Computed values

Ca2MgAg (Amm2)
functional: r2SCAN
reflectivity (450 nm): 75 %
reflectivity (550 nm): 78 %
reflectivity (633 nm): 81 %
reflectivity (650 nm): 81 %

GdCo3B2 (P6/mmm)
functional: r2SCAN
reflectivity (450 nm): 45 %
reflectivity (550 nm): 53 %
reflectivity (633 nm): 55 %
reflectivity (650 nm): 55 %

Mg3InBi (Cmcm)
functional: r2SCAN+rVV10
reflectivity (450 nm): 69 %
reflectivity (550 nm): 68 %
reflectivity (633 nm): 70 %
reflectivity (650 nm): 70 %

Mn₃FeIr₄ (Pmmm)
functional: r2SCAN
reflectivity (450 nm): 67 %
reflectivity (550 nm): 65 %
reflectivity (633 nm): 64 %
reflectivity (650 nm): 64 %

ZrTi4Zn (P4/mmm)
functional: r2SCAN
reflectivity (450 nm): 50 %
reflectivity (550 nm): 56 %
reflectivity (633 nm): 60 %
reflectivity (650 nm): 61 %

LaIrGeN (P4/nmm)
functional: r2SCAN
reflectivity (450 nm): 36 %
reflectivity (550 nm): 32 %
reflectivity (633 nm): 31 %
reflectivity (650 nm): 31 %

HfZr5Si4 (P4/m)
functional: r2SCAN
reflectivity (450 nm): 43 %
reflectivity (550 nm): 48 %
reflectivity (633 nm): 51 %
reflectivity (650 nm): 51 %

CaPd₄P₃ (P4/mmm)
functional: r2SCAN
reflectivity (450 nm): 32 %
reflectivity (550 nm): 38 %
reflectivity (633 nm): 45 %
reflectivity (650 nm): 47 %

KPt₂Pb₂ (C2/m)
functional: r2SCAN
reflectivity (450 nm): 46 %
reflectivity (550 nm): 52 %
reflectivity (633 nm): 56 %
reflectivity (650 nm): 56 %

PdAgAu6 (P4/mmm)
functional: r2SCAN
reflectivity (450 nm): 51 %
reflectivity (550 nm): 58 %
reflectivity (633 nm): 65 %
reflectivity (650 nm): 68 %

Ta₂V₃Ru (R-3m)
functional: r2SCAN
reflectivity (450 nm): 61 %
reflectivity (550 nm): 63 %
reflectivity (633 nm): 64 %
reflectivity (650 nm): 63 %

ScNbZn17 (R3m)
functional: r2SCAN
reflectivity (450 nm): 57 %
reflectivity (550 nm): 55 %
reflectivity (633 nm): 56 %
reflectivity (650 nm): 56 %

WGa₄ (Im-3m)
functional: r2SCAN
reflectivity (450 nm): 50 %
reflectivity (550 nm): 44 %
reflectivity (633 nm): 41 %
reflectivity (650 nm): 41 %

Ba₃Ag₂Zn₂Sb₄ (P-3m1)
functional: r2SCAN+rVV10
reflectivity (450 nm): 44 %
reflectivity (550 nm): 47 %
reflectivity (633 nm): 48 %
reflectivity (650 nm): 48 %

LaSc2Pd2 (I4/mmm)
functional: r2SCAN
reflectivity (450 nm): 39 %
reflectivity (550 nm): 53 %
reflectivity (633 nm): 56 %
reflectivity (650 nm): 56 %

HfPt₄Zn₂In (P4/mmm)
functional: r2SCAN
reflectivity (450 nm): 50 %
reflectivity (550 nm): 53 %
reflectivity (633 nm): 48 %
reflectivity (650 nm): 49 %

Sr₃Au₂Ga₄ (C2/m)
functional: r2SCAN
reflectivity (450 nm): 49 %
reflectivity (550 nm): 60 %
reflectivity (633 nm): 65 %
reflectivity (650 nm): 66 %

MoMnCo₂ (Fm-3m)
functional: r2SCAN
reflectivity (450 nm): 66 %
reflectivity (550 nm): 59 %
reflectivity (633 nm): 62 %
reflectivity (650 nm): 61 %

FeCo₂Ni (P4/mmm)
functional: r2SCAN
reflectivity (450 nm): 56 %
reflectivity (550 nm): 61 %
reflectivity (633 nm): 64 %
reflectivity (650 nm): 64 %

Sr₂Ca₆Pt (Fm-3m)
functional: r2SCAN
reflectivity (450 nm): 59 %
reflectivity (550 nm): 68 %
reflectivity (633 nm): 68 %
reflectivity (650 nm): 68 %

Mg₂IrGe (P6₃/mmc)
functional: r2SCAN
reflectivity (450 nm): 48 %
reflectivity (550 nm): 51 %
reflectivity (633 nm): 51 %
reflectivity (650 nm): 51 %

Sr2AgGa3 (Fmmm)
functional: r2SCAN
reflectivity (450 nm): 30 %
reflectivity (550 nm): 59 %
reflectivity (633 nm): 70 %
reflectivity (650 nm): 70 %

CaCu₂ (Imma)
functional: r2SCAN
reflectivity (450 nm): 54 %
reflectivity (550 nm): 67 %
reflectivity (633 nm): 65 %
reflectivity (650 nm): 65 %

Zr₅Al₂C₃ (R-3m)
functional: r2SCAN
reflectivity (450 nm): 45 %
reflectivity (550 nm): 42 %
reflectivity (633 nm): 44 %
reflectivity (650 nm): 45 %

Ni₆Zn₅Al (P2/m)
functional: r2SCAN
reflectivity (450 nm): 43 %
reflectivity (550 nm): 57 %
reflectivity (633 nm): 63 %
reflectivity (650 nm): 64 %

ScNbAs (Pnma)
functional: r2SCAN
reflectivity (450 nm): 45 %
reflectivity (550 nm): 50 %
reflectivity (633 nm): 53 %
reflectivity (650 nm): 52 %

Fr₂VI₆ (R-3m)
functional: r2SCAN+U+rVV10
reflectivity (450 nm): 16 %
reflectivity (550 nm): 14 %
reflectivity (633 nm): 10 %
reflectivity (650 nm): 10 %

Ag₄Au₅ (I4/mmm)
functional: r2SCAN
reflectivity (450 nm): 37 %
reflectivity (550 nm): 88 %
reflectivity (633 nm): 93 %
reflectivity (650 nm): 93 %

Hf₂RuB₂ (P4/mbm)
functional: r2SCAN
reflectivity (450 nm): 49 %
reflectivity (550 nm): 54 %
reflectivity (633 nm): 55 %
reflectivity (650 nm): 55 %

Y₃Zn (Immm)
functional: r2SCAN
reflectivity (450 nm): 53 %
reflectivity (550 nm): 50 %
reflectivity (633 nm): 50 %
reflectivity (650 nm): 50 %

Ba₂Pt₆GeSb (R-3m)
functional: r2SCAN
reflectivity (450 nm): 49 %
reflectivity (550 nm): 47 %
reflectivity (633 nm): 47 %
reflectivity (650 nm): 47 %

Y₆SbTe₅ (C2/m)
functional: r2SCAN+rVV10
reflectivity (450 nm): 21 %
reflectivity (550 nm): 13 %
reflectivity (633 nm): 20 %
reflectivity (650 nm): 24 %